DFT results

We ran DFT-LDA on the (101) surface of Co4Zn (I4/m, tetragonal) (8.9 Å thick layer) and found that its net magnetization is 1.22 μ_B/atom.
When the (001) surface of Cu4Ni4Pd (I4/mmm, tetragonal) (7.1 Å thick layer) is calculated with r²SCAN+rVV10, the net magnetization is 0.32 μ_B/atom.
When the (110) surface of F6FeFr3 (Fm-3m, cubic) (10.1 Å thick layer) is calculated with HSE06 hybrid DFT, the net magnetization is 0.50 μ_B/atom.
When a (0001) film of CoNi2 (about 12 Å thick ({111} on the underlying cubic axes), with Fe for the outermost Ni) is calculated with DFT (PBEsol), the net magnetization is 1.56 μ_B/atom.
When AuIn2Ni5 (I4/mmm, tetragonal) is calculated with BEEF-vdW, the net magnetization is 0.04 μ_B/atom.
We ran HISS on the (100) surface of FeIr2Pt (I-4m2) (3.8 Å film) and found that its net magnetization is 1.18 μ_B/atom.
When B2Co5Ga (Immm, orthorhombic) is calculated with DFT (PBEsol), the net magnetization is 0.35 μ_B/atom.
We ran r2SCAN meta-GGA on the (100) surface of Ge2Pd2Tb (I4/mmm, tetragonal) (8.4 Å thick layer) and found that its net magnetization is 1.22 μ_B/atom.